Simulation summary

According to PBE, the (10-10) surface of Cd6Te5Se [P31m] (20.8 Å film) has a valence band maximum below the vacuum level of 5.31 eV.
At the HSE06@PBE level, a slab model of the (001) surface of AgCl (about 11 Å thick) shows a valence band maximum below the vacuum level of 6.72 eV.